First-principles data

* RhSn2 (Fm-3m): HSE06 elastic constant C44 32.61 GPa, ν (Hill average) 0.364, vL (polycrystal) 4.273 km s⁻¹, transverse sound velocity vt of the polycrystalline aggregate 1.976 km s⁻¹, elastic-constant Debye temperature TD 239.9 K
* VTe2 (P63mc): MS-PBEl (remark: doubtful: it includes the strain energy of another functional's geometry) heat of formation -0.37 eV/atom
* PtPdGeSi (P4mm): MACE-MPA-0 (machine-learned potential) V/N 15.2 Å³ per atom
* Mg3Pd4Sn2 (P-3m1): PBEsol heat of formation -0.64 eV/atom